First-principles data

PBEsol+SOC predicts that PuGa2 [P6/mmm] (+1.5% biaxial strain in the (11-20) plane) has a magnetic moment of 1.7 μB/atom.